DFT results

PBEsol gives GaHf4GeC2 [No. 187] an incompressibility of 158 GPa.

MACE-MPA-0+D3(BJ) (machine-learned potential) gives In6NP3As2 [No. 6] an incompressibility of 70 GPa.

PBEsol predicts that Hf3PAs [Cmcm] has an incompressibility of 142 GPa.

PET-MAD-S 1.6 (machine-learned potential) predicts that Mo2VHfN4 [No. 156] has an incompressibility of 293 GPa.

MACE-MPA-0 (machine-learned potential) predicts that Bi2PtCs2 [No. 63] has an incompressibility of 17 GPa.

SOGGA gives PbGaPt2Ca [No. 129] an incompressibility of 101 GPa.

PET-OMAD-S (machine-learned potential) gives SnBi4Te4 [No. 12] an incompressibility of 23 GPa.

PET-OMat-S (machine-learned potential) predicts that MgSc3Ru6Ni2 [R3m] has an incompressibility of 171 GPa.